| crystal | case | functional | remark | hafnium 4f7/2 ionisation energy referred to the adsorbate-free surface's vacuum level after calibration against a single measured line [eV] |
|---|---|---|---|---|
| pristine monoclinic HfO2(-111) | surface Hf atom (bonded to 5 O, and to F of the adsorbate; 1.4 Å below the adsorbate-free surface's top heavy atom) beside reacted XeF2 (split into Xe (on Hf) and 2 × F (on Hf)), areal coverage of 0.76 per square nanometer | r²SCAN ΔSCF on r²SCAN+rVV10 geometries | its lab check passed, but had no case like this; its calibration, in a metal, may not carry over; other products may be lower; less sure for a transition metal in a compound | 21.66 |